Task: estimate the r2SCAN result for KHSiO3 (Cmce).
Answer: minimum H–O interatomic distance 1.01 Å, minimum Si–O interatomic distance 1.58 Å and minimum K–O interatomic distance 2.66 Å

Task: estimate the r2SCAN+SOC result for conduction electrons in Ba₄Sn₂O (P2₁/m, no. 11) (remark: The undoped crystal's own electrons and holes change the coefficient by 10 μV/K or more up to 10²⁰ per cm³ at 300 K, up to 10²⁰ at 600 K and up to 10²¹ at 900 K, and the second set's often at heavier doping and lower temperature too. Those values hang on the overlap, and on giving electrons and holes the same relaxation time. r2SCAN can close a real gap. HSE06 gives these bands no gap).
Answer: thermopower at 900 K for a doping level of 1e+18 cm⁻³ -22 μV/K, thermopower at 900 K for a doping level of 1e+19 cm⁻³ -24 μV/K, thermopower at 900 K for a doping level of 1e+20 cm⁻³ -41 μV/K and thermopower at 900 K for a doping level of 1e+21 cm⁻³ -81 μV/K

Task: estimate the r2SCAN+SOC result for hole carriers in hafnium zirconate (HfZrO₄) (I4₁md, no. 109).
Answer: thermopower at 600 K for a doping level of 1e+18 cm⁻³ 671 μV/K, thermopower at 600 K for a doping level of 1e+19 cm⁻³ 473 μV/K, thermopower at 600 K for a doping level of 1e+20 cm⁻³ 278 μV/K and thermopower at 600 K for a doping level of 1e+21 cm⁻³ 111 μV/K

Q: What does r2SCAN+U give for CsCoCl₃·2H₂O (Pcca, no. 54)?
A: The O rms displacement from equilibrium along a, ⟨u_a²⟩^(1/2), at 298 K is 0.143 Å, the rms displacement of O along the b axis at 298 K is 0.169 Å, the rms displacement of O along c at 298 K is 0.154 Å, the H rms displacement from equilibrium along a, ⟨u_a²⟩^(1/2), at 298 K is 0.182 Å, the rms displacement of H along the b axis at 298 K is 0.227 Å and the rms displacement of H along c at 298 K is 0.197 Å.

Task: estimate the r2SCAN+rVV10 result for ScTe₂ (Immm, no. 71).
Answer: computed band gap 0.00 eV

Task: estimate the r2SCAN result for barium copper tin sulfide (BaCu₂SnS₄) (P3₁21, no. 152).
Answer: static relative permittivity 11.6

Q: What does HSE06+SOC give for conduction electrons in BaSr₃Zr₄O₁₂ (Pm, no. 6)?
A: The highest power factor normalised by the relaxation time at 300 K with a Seebeck coefficient of magnitude no less than 100 microvolts per K is 11 ×10¹⁰ W/(m K² s).

Task: estimate the r2SCAN result for Bi2Nb3S6 (P63/mcm).
Answer: phonon free energy at 50 K 42 meV/atom, phonon free energy at 100 K 39 meV/atom, phonon free energy at 200 K 23 meV/atom, phonon free energy at 298 K -3 meV/atom, phonon free energy at 600 K -121 meV/atom and phonon free energy at 1000 K -337 meV/atom

Task: estimate the r2SCAN result for Hf₅Te₄ (I4/m, no. 87) (temp. 600 K).
Answer: third- to second-order force ratio F3/F2 in percent at classical thermal displacements 22, 4ph percentage of the scattering rate of heat-carrying modes 6 and 100 × κC/(κP + κC) 7

Q: What does HSE06 give for holes in NdZnAsO (P4/nmm)?
A: The thermopower at 900 K for a doping level of 1e+18 cm⁻³ is 698 μV/K, the thermopower at 900 K for a doping level of 1e+19 cm⁻³ is 500 μV/K, the thermopower at 900 K for a doping level of 1e+20 cm⁻³ is 302 μV/K and the thermopower at 900 K for a doping level of 1e+21 cm⁻³ is 114 μV/K.

Q: What does r2SCAN give for EuBi₂S₄ (Pnma, no. 62)?
A: The average phonon frequency ⟨ω⟩ is 141 cm⁻¹, the first-moment Debye temperature is 270 K, the width of the largest phonon bandgap is 0 cm⁻¹, the zero-point energy is 26.2 meV/atom and the constant-volume specific heat capacity at 298 K is 0.238 J/g·K.

Q: What does r2SCAN give for Mg₄HgS₅ (R3m, no. 160)?
A: The max. thickness-shear k² is 5.9 %, the largest effective e31 of a substrate-clamped film is 0.44 C/m² and the energy-harvesting figure of merit FOM_max is 2.5 GPa.

Task: estimate the r2SCAN result for CmCl₃ (P6₃/m, no. 176).
Answer: atomic volume 25.2 A^3/atom

Q: What does r2SCAN+SOC give for Ga₂Se₂S (Cc, no. 9)?
A: The σ/τ (undoped, best-conducting axis, 900 K) is 0.00047 ×10¹⁸ per Ω m s, the undoped electrical conductivity over relaxation time along the second principal axis at 900 K is 0.00028 ×10¹⁸ per Ω m s and the undoped electrical conductivity normalised by relaxation time τ (third principal axis, 900 K) is 0.00022 ×10¹⁸ per Ω m s.

Q: What does r2SCAN+rVV10 give for Sr₃SiO (Imma, no. 74) (remark: has imaginary modes)?
A: The largest imaginary phonon frequency is -25 cm⁻¹, the maximum phonon frequency is 382 cm⁻¹ and the frequency of the uppermost LO branch as q → 0 is 363 cm⁻¹.

Task: estimate the r2SCAN+SOC result for conduction electrons in Ba₃(BO₃)(PO₄) (P6₃mc, no. 186).
Answer: thermopower at 300 K for a doping level of 1e+18 cm⁻³ -449 μV/K, thermopower at 300 K for a doping level of 1e+19 cm⁻³ -256 μV/K, thermopower at 300 K for a doping level of 1e+20 cm⁻³ -91 μV/K and thermopower at 300 K for a doping level of 1e+21 cm⁻³ -16 μV/K

Task: estimate the r2SCAN result for ZnInGaSe2S2 (P1) (remark: signs depend on the cell's orientation).
Answer: second-order NLO tensor element d13 1.66 pm/V, second-order NLO tensor element d12 -1.37 pm/V, second-order NLO tensor element d22 1.21 pm/V and second-order NLO tensor element d33 -1.09 pm/V

Task: estimate the r2SCAN+rVV10 result for Ba₂SiTe₂S₂ (P2₁/m, no. 11).
Answer: atomic volume 31.4 A^3/atom

Q: What does r2SCAN+rVV10 give for Cd2SnAs4 (Pnma)?
A: The root-mean-square displacement of Cd along one axis at 298 K is 0.135 Å, the root-mean-square displacement of Sn along one axis at 298 K is 0.108 Å and the root-mean-square displacement of As along one axis at 298 K is 0.111 Å.

Task: estimate the HSE06 result for BaSrTi2O6 (I4mm).
Answer: clamped-ion dielectric permittivity ε(∞) 5.00, refractive index (RI) 2.24, birefringence Δn 0.070, R (below Eg) 0.146 and electronic polarizability 17.0 Å³ per formula unit
When Ba0.5Sr0.5TiO3 (alloy, Pm-3m) is measured, the electronic permittivity is 5.43 (298 K, square of refractive index, film deposited at 25% OMR, refractive index squared) and the refractive index is 2.37 (film, at 600 nm, 298 K).

Q: What does HSE06+SOC give for electrons in K2CuAs (Cmcm)?
A: The maximum S²σ/τ at 300 K is 4.7 ×10¹⁰ W/(m K² s), the maximum S²σ/τ at 600 K is 17 ×10¹⁰ W/(m K² s) and the maximum S²σ/τ at 900 K is 33 ×10¹⁰ W/(m K² s).

Q: What does r2SCAN give for BaAl2SiS6 (P1) (remark: signs depend on the cell's orientation)?
A: The lattice-mediated part of the Pockels coefficient r33 is -1.70 pm/V, the lattice-mediated part of the Pockels coefficient r21 is 0.90 pm/V, the lattice-mediated part of the Pockels coefficient r43 is 0.57 pm/V, the lattice-mediated part of the Pockels coefficient r22 is -0.73 pm/V, the lattice-mediated part of the Pockels coefficient r11 is -0.27 pm/V and the lattice-mediated part of the Pockels coefficient r62 is 0.72 pm/V.

Q: What does r2SCAN give for LaGaTiO₅ (C2/c, no. 15)?
A: The clamped-ion dielectric permittivity ε(∞) is 4.72, the phonon contribution to the static permittivity is 68.6, the refractive index (RI) is 2.17, the birefringence Δn is 0.080, the R (below Eg) is 0.137 and the electronic polarizability is 13.5 Å³ per formula unit.

Q: What does r2SCAN+rVV10 give for Ge₃AsP₂ (C2/m, no. 12)?
A: The computed minimum direct band gap is 0.87 eV.